DFT results

Calculations on the Cu3TaS4 (110)/WS2 (0001) interface with r2SCAN+rVV10 with HSE06 band edges yield a valence-band edge of Cu3TaS4 above that of WS2 of 0.34 eV and a conduction-band edge of Cu3TaS4 above that of WS2 of 1.68 eV.
With r2SCAN+rVV10 with HSE06 band edges, we obtain for Fm-3m HoTe(100) on Pnma GeS(100) (remark: this method failed a lab check: a barrier's change between two metals on one substrate; 4f levels left out) an n-SBH of 0.27 eV and a p-SBH of 1.41 eV.
Calculations on GaP covered by a-SrO with r2SCAN with hybrid band edges (remark: a learned potential made the glass; this method failed its lab check) yield a conduction-band edge of SrO above that of GaP of 0.47 eV and a valence-band edge of GaP above that of SrO of 1.418 eV.
Calculations on the Rb2P3 (001)/AgI (100) interface with r2SCAN+rVV10 with HSE06 band edges yield a valence-band edge of Rb2P3 above that of AgI of 1.71 eV and a conduction-band edge of Rb2P3 above that of AgI of 0.79 eV.
With r2SCAN with HSE06 band edges, we obtain for the VAu2/4H-SiC (000-1) interface (remark: this method failed its lab check) an n-SBH of 0.87 eV and a p-SBH of 2.27 eV.
Calculations on the RuAl (100)/ThNiSn (100) interface with r2SCAN+rVV10 (remark: this method failed a lab check: work of separation) yield a W_sep of 4.24 J/m^2.
With r2SCAN+rVV10, we obtain for C2/m TaAs2(100) on Fd-3m YIr2(110) a W_sep of 3.55 J/m^2, a shortest film–substrate distance of 2.33 Å and a work function of TaAs2 minus that of YIr2 of 0.49 eV.
With r2SCAN+rVV10, we obtain for the AlInAs2 (112) [zincblende (110)]/AlGaAs2 (100) [zincblende (110)] interface, fit 3 a W_sep of 1.84 J/m^2, a shortest cross-interface distance d_min of 2.43 Å and an interface dipole potential step of -0.06 eV.
With r2SCAN, we obtain for the RhBi2/H-terminated diamond (110) interface an interfacial energy σ of -0.29 J/m^2.
Calculations on the Sc5Si3/Si (100) interface, with In segregation with r2SCAN with HSE06 band edges (remark: this method failed its lab check) yield an n-SBH of 0.17 eV and a p-SBH of 0.95 eV.
With r2SCAN+rVV10 with HSE06 band edges, we obtain for Fm-3m Na2Te(110) on Cmc21 Zn2PN3(100) a valence-band edge of Na2Te above that of Zn2PN3 of 0.60 eV and a conduction-band edge of Na2Te above that of Zn2PN3 of -0.89 eV.
With r2SCAN, we obtain for the ReSi/Ge (100) interface an interfacial energy σ of 1.54 J/m^2.
Calculations on Gd5Si3 on Si(001), with segregated Te with r2SCAN with HSE06 band edges (remark: this method failed its lab check; 4f levels left out) yield an n-SBH of 0.17 eV and a p-SBH of 0.95 eV.
With HSE06, we obtain for the ZnSnSb2 (110)/AlSb (110) interface (remark: not checked against measurements) a valence-band edge of ZnSnSb2 above that of AlSb of 0.49 eV and a conduction-band edge of ZnSnSb2 above that of AlSb of -0.71 eV.
With HSE06 with r2SCAN's spin-orbit shift, we obtain for WTe2/WSi2N4 bilayer a calculated bandgap of WSi2N4 of 2.730 eV and a calculated bandgap of WTe2 of 1.139 eV.
Calculations on GaSb/Al0.1875Ga0.8125Sb, strained to GaSb (110) with HSE06 + SOC yield a conduction-band edge of Al0.1875Ga0.8125Sb above that of GaSb of 0.133 eV, a valence-band edge of GaSb above that of Al0.1875Ga0.8125Sb of 0.076 eV, a calculated bandgap of GaSb of 0.593 eV and a calculated bandgap of Al0.1875Ga0.8125Sb of 0.802 eV.
With r2SCAN+rVV10, we obtain for Fm-3m PbS(100) on I4/m Ga2Te5(121) a W_sep of 0.44 J/m^2, a shortest film–substrate distance of 2.33 Å and an interface dipole barrier of -0.60 eV.
With HSE06 + SOC, we obtain for AlN/In0.0625Al0.3125Ga0.625N, strained to AlN (0001) (remark: this method failed a lab check: barrier for holes) a valence-band edge of AlN above that of In0.0625Al0.3125Ga0.625N of -0.792 eV.
Calculations on the VNi3 (001)/RuSb2 (101) interface with r2SCAN+rVV10 yield a shortest film–substrate distance of 2.42 Å and an interface dipole barrier of 0.16 eV.
With r2SCAN+rVV10 with HSE06 band edges, we obtain for WSeTe on CdPSe3 a conduction-band edge of WSeTe above that of CdPSe3 of 0.696 eV.
Calculations on crystalline NbZr deposited on a-Al2O3 with r2SCAN (remark: a learned potential made the glass) yield a workfunction of the detached gate metal of 3.990 eV and an unrelaxed work of separation of 3.629 J/m^2.
With r2SCAN+rVV10 with HSE06 band edges, we obtain for the AlGaN2 (010) [wurtzite (10-10)]/ZnSiO3 (100) interface a valence-band edge of AlGaN2 above that of ZnSiO3 of 1.31 eV and a conduction-band edge of AlGaN2 above that of ZnSiO3 of 0.15 eV.
With r2SCAN+rVV10 with HSE06 band edges, we obtain for Cr (110) on La2O3 (0001) (A-type sesquioxide structure) an n-SBH of 0.83 eV.
Calculations on single-layer PdS2/As (0001) with r2SCAN+rVV10 with HSE06 band edges (remark: this method failed a lab check: a barrier's change between two contacts, against spectra) yield an n-SBH of 0.513 eV and a p-SBH of 1.724 eV.